DFT results

We ran DFT (r2SCAN) on NiCo2O4 (Imma) and found that its largest atomic magnetic moment is 1.51 μ_B, its magnetic polarization J is 0.00 T and its energy of the lowest non-ferromagnetic order relative to the ferromagnetic state is -12 meV per magnetic atom. Measurements on NiCo2O4 (spinel, Fd-3m) find a saturation moment per atom of 0.179 μB.
When Bi₂AlI₅ (P2₁/m) is calculated with hybrid DFT (HSE06), the calculated band gap is 1.6 eV.
We ran DFT-PBE on LuNiC₂ (Amm2) and found that its calculated band gap is 0.0 eV.
We ran DFT-PBEsol on BaCu₂O₂ (I4₁/amd) and found that its E_f is -1.4 eV/atom.
When Th₃Fe₄Si₄ (I4/mmm) is calculated with DFT (r2SCAN), the ρ is 8.81 g/cm³, the decomposition energy (negative if stable) is 16 meV per atom, the cohesive energy (E_coh) is 5.52 eV/atom and the N(EF) is 0.47 per eV per atom.
We ran r2SCAN+rVV10 on Pb₂(SeO₄)F₂ (C2/c) and found that its shear modulus is 19 GPa and its Young's modulus (Y) is 53 GPa.
We ran DFT-PBE on TbPtGe (Imm2) (remark: 4f moments left out) and found that its net magnetic moment μ is 0.0 μ_B/atom.
When NiPt (R-3m) is calculated with DFT (r2SCAN), the volume per atom is 13 Å³ per atom.